First-principles data

Compound & Space group & Functional & Volume [Å³ per atom] \\
\hline
triclinic CaMn$_{4}$O$_{8}$ & P$\bar{1}$ & r2SCAN+U & 12.7 \\